Computed values

Q: What does r2SCAN+rVV10 give for one molecule of H2S on a suspended single-layer h-BN nanosheet with a V6 pore (one hexagon removed) whose 6 edge atoms are each decorated with one H (at the transition state for passing through)?
A: The distance between the closest pair of molecule S and sheet H atoms is 2.18 Å, the longest S-H bond length in the molecule is 1.344 Å, the pore widening, taken as the average in-plane shift of the nearest atoms away from the guest is 0.24 Å, the maximum displacement d_max of any atom in the sheet is 1.89 Å, the deformation energy E_def of the sheet is 1.43 eV and the total magnetization is 0.00 Bohr magnetons.